When the etch step (*Si)2(*SiH)SiH + HF(g) + HF(g) → (*Si)2(*SiH)SiF + HF(g) + H2(g) (HF replacing H, with a second HF as the proton's relay) on Si(100)(2×1)-H, one H atop each dimer atom (1.18 nm^2 surface supercell) is calculated with transition-state theory on r2SCAN+rVV10 (remark: this method missed its lab check on barriers), the log10 k (k in s⁻¹) at 25 °C, starting from the adsorbed state is -5.9, the log10 k (k in s⁻¹) at 250 °C, starting from the adsorbed state is 1.5 and the log10 k (k in s⁻¹) at 600 °C, starting from the adsorbed state is 5.4.
When the reaction O-H* + Si2H6 → O-SiH2(SiH3)* + H2 (first ligand exchange) on hydroxylated α-cristobalite SiO2(101) (single silanols, 4.9 OH/nm²) (slab area 1.63 nm² per cell) is calculated with transition-state theory on rev-vdW-DF2//r2SCAN+rVV10 (remark: r2SCAN+rVV10 missed its lab check on barriers), the log10 k for the surface reaction of the adsorbed reactant (k in s⁻¹, 300 °C) is -2.0 and the log10 k for the surface reaction of the adsorbed reactant (k in s⁻¹, 400 °C) is -0.1.
We ran transition-state theory on r2SCAN+rVV10 on the reaction Si-H* + GaMe3 → Si-GaMe2* + CH4 (ligand exchange on a hydrogen-ended surface) on Si0.5Ge0.5(100)-(2×1), with one H on each dimer atom (1.22 nm² cell) (remark: not checked against measurements; one random arrangement of the alloy) and found that its log10 k (s⁻¹) for barrier crossing from the adsorbed state, 300 °C is 3.2 and its log10 k (s⁻¹) for barrier crossing from the adsorbed state, 400 °C is 4.5.
When the reaction O-H* + GaMe3 → O-GaMe2* + CH4 (first ligand exchange) on Ge(100)-(2×1):OH,H with one OH and one H per dimer and the OH groups aligned along one side of the row (periodic surface cell, 1.28 nm²) is calculated with transition-state theory on rev-vdW-DF2//r2SCAN+rVV10 (remark: r2SCAN+rVV10 missed its lab check on barriers), the log10 k (s⁻¹) for barrier crossing from the adsorbed state, 300 °C is 5.7 and the log10 k (s⁻¹) for barrier crossing from the adsorbed state, 400 °C is 6.7.
When the etch step *RuO3 + *Cl → RuO3Cl(g) (the Ru is an adatom, and takes Cl from the terrace) on (0001) surface of ruthenium carrying 6.0 Cl per nm² on the terrace (1.01 nm^2 surface supercell) is calculated with transition-state theory on r2SCAN+rVV10 (remark: not checked against measurements; a higher saddle may lie on the way; the products lie above the transition state; the saddle may be that of another motion), the decimal logarithm of the rate constant for surmounting the barrier (s⁻¹) at T = 25 °C is -3.6, the decimal logarithm of the rate constant for surmounting the barrier (s⁻¹) at T = 250 °C is 3.6 and the decimal logarithm of the rate constant for surmounting the barrier (s⁻¹) at T = 600 °C is 7.4.
When the reaction NH2* → NH* + H* (decomposition of an adsorbed fragment; the group's H moves to a surface N atom that is three or more bonds from its site, and its N atom bonds to a surface Ga atom that is two bonds from its site) at two bonded surface atoms (Ga-NH2 and N-H) on otherwise clean (11-20)-oriented GaN surface (periodic surface cell, 1.14 nm²) is calculated with transition-state theory on RPBE//r2SCAN+rVV10 (remark: r2SCAN+rVV10 missed its lab check on barriers), the decadic logarithm of the kinetic constant for passing over the barrier, k in s⁻¹, at 700 °C is 4.2, the decadic logarithm of the kinetic constant for passing over the barrier, k in s⁻¹, at 900 °C is 5.7 and the decadic logarithm of the kinetic constant for passing over the barrier, k in s⁻¹, at 1100 °C is 6.7.
We ran transition-state theory on rev-vdW-DF2//r2SCAN+rVV10 on the ligand transfer F* + AlCl(CH3)2 → CH3* + AlFCl(CH3), which hands CH3 to a top Al atom (originally bonded to 5 F) on α-AlF3(01-12) at its fivefold site (1.92 nm² cell) (remark: r2SCAN+rVV10 missed its lab check on barriers; a higher saddle may lie on the way; the products lie above the transition state; the saddle may be that of another motion) and found that its log10 k (k in s⁻¹) at 150 °C, starting from the adsorbed state is 2.4, its log10 k (k in s⁻¹) at 250 °C, starting from the adsorbed state is 4.1 and its log10 k (k in s⁻¹) at 350 °C, starting from the adsorbed state is 5.2.